Computed values

gallium arsenide in F-43m, O on As's site at the As core of the perfect 60° dislocation, Burgers vector 1/2⟨110⟩, line along ⟨110⟩, glide plane (111), core structure: glide set, with a 5/7 ring and a single period, one defect per 16.0 Å of line by r²SCAN (remark: this method missed its lab check in Si; the core shifts or is rebuilt, so it depends on the defects' spacing; includes the potential of a charged line, which depends on the cell) → defect–dislocation interaction energy at defect charge q = +1, with attraction counted as positive 1.83 eV, defect–dislocation interaction energy at defect charge q = -1, with attraction counted as positive 2.09 eV